Computed values

optB88-vdW//rev-vdW-DF2 run on Ir(hfac)(CO)₂(ads) → Ir(CF₃C(O)CC(CF₃)O)(CO)₂(ads) + H(ads) on Ir(111) bearing 5.6 CO per square nanometre, 1.61 nm² cell, hfac: hexafluoroacetylacetonate (remark: the same calculation in rev-vdW-DF2 missed its lab check on clean surfaces' barriers) finished: activation energy (Ea) relative to the adsorbed reactant state = 0.87 eV, ETS − E(gas-phase reactant) = -0.72 eV
rev-vdW-DF2 run on the reaction Ru(C2H5)Cp(CO)2* → Ru(C2H5)(CO)2* + (Cp)* on Ru(10-15) precovered with 8.9 O per nm², 1.69 nm² cell (remark: this method missed its lab check on clean surfaces' barriers; the layer rearranges into a higher form than its reference, and a lower one may exist; the layer has a lower arrangement that the search missed; the search may have missed a lower arrangement of the layer; DFT didn't follow the whole path) finished: activation energy (Ea) relative to the adsorbed reactant state = 1.80 eV
rev-vdW-DF2 run on the reaction SiH3CH3* → CH3* + SiH3* on Co/Si-terminated CoSi(100) precovered with 4.3 PF3 per nm², 1.17 nm² cell (remark: this method missed its lab check on clean surfaces' barriers) finished: activation energy (Ea) relative to the adsorbed reactant state = 1.36 eV, reverse reaction barrier with respect to separately adsorbed products = 1.32 eV, ETS − E(gas-phase reactant) = 0.25 eV
r2SCAN+rVV10//rev-vdW-DF2 run on MoSi₂(110) surface step MoOI₂(a) → MoOI(a) + I(a) (tetragonal phase, Mo/Si-terminated) (remark: the same calculation in rev-vdW-DF2 missed its lab check; the saddle has no imaginary mode on a rigid slab) finished: activation energy (Ea) relative to the adsorbed reactant state = 0.51 eV
r2SCAN+rVV10//rev-vdW-DF2 run on the reaction Co(NO)* → Co* + NO* on Co/Si-terminated CoSi2(110) (remark: the same calculation in rev-vdW-DF2 missed its lab check) finished: activation energy (Ea) relative to the adsorbed reactant state = 0.44 eV
RPBE//rev-vdW-DF2 run on the reaction CH3CH2OH* → CH3CH2O* + H* on Mo(110) precovered with 2.9 (CH3)3CN per nm², 1.75 nm² cell (remark: the reactant is unbound in this method, so this means little) finished: activation energy (Ea) relative to the adsorbed reactant state = 0.57 eV
RPBE//rev-vdW-DF2 run on reaction Rh(acac)(cod)* → Rh(acac)* + cod* on Rh(111) precovered with 1.3 acac per nm², 1.57 nm² cell, acac: acetylacetonate, cod: 1,5-cyclooctadiene (remark: the reactant is unbound in this method, so this means little) finished: activation energy (Ea) relative to the adsorbed reactant state = 2.24 eV
r2SCAN+rVV10//rev-vdW-DF2 run on the reaction HN(CH3)2* → N(CH3)2* + H* on Al-terminated γ-TiAl(110) precovered with 17.5 Al per nm², 1.37 nm² cell (remark: the same calculation in rev-vdW-DF2 missed its lab check on clean surfaces' barriers; the slab's lower magnetic state isn't used) finished: activation energy (Ea) relative to the adsorbed reactant state = 0.94 eV, reverse reaction barrier with respect to separately adsorbed products = 1.36 eV, ETS − E(gas-phase reactant) = -0.28 eV, change in transition-state energy from the clean surface, with both energies relative to the gas = -0.21 eV